DFT results

PBEsol run on Ta3GaC [Cmcm], dilute Cu solute finished: heat of solution of Cu on Ga's site = 0.43 eV, heat of solution of Cu on Ga's site at saturation = 0.45 eV, change of volume by one atom of Cu on Ga's site = -1.9 Å³